Compound  Space group  Case  Functional  Remark  E_surf [J/m^2]
YNbB4  P6/mmm  (0001) surface  r2SCAN  -  2.75
(001) ordered Sn₀.₂₅Ge₀.₂₅Si₀.₅ surface  I2₁2₁2₁  -  r2SCAN  may be polar  1.04
(100) GeB₂Te surface  I4̄2d  -  r2SCAN  -  0.64
Li2In3Sn3  P-3m1  (01-11) surface  r2SCAN  -  0.50
karrooite (magnesium dititanate)  -  (011) facet  r2SCAN  -  1.05
(101̄2) BeTiB surface  P6₃/mmc  -  r2SCAN  -  2.74
(011̄3) Ti₅Al₄MgN₁₀ surface  P3m1  -  r2SCAN  -  2.13
calcium metaborate(I)  -  (001) facet  r2SCAN  -  0.44
(112̄0) AlZnKAs₂ surface  P3m1  -  r²SCAN+rVV10  -  0.61
(001) Sc₂CdO₄ surface  Cmcm  -  r2SCAN  -  1.21
(100) WAl₆Ba₄O₁₆ surface  I4̄m2  -  r2SCAN  perhaps lowered by a distortion  1.17
LaBiAl2O6  R3  (01-15) surface  r2SCAN  -  1.39
(011̄5) ScYNa₂Se₄ surface  R3̄m  -  r2SCAN  -  0.52
(132) Bi₃Ir₂CoHf₃ surface  Imm2  treated as non-magnetic  r2SCAN  may be polar  1.54
LiPd2Be15  R-3m  (01-15) surface  r2SCAN  -  2.17
Bi2PtAuO7  Imma  (001) surface  r2SCAN  -  0.63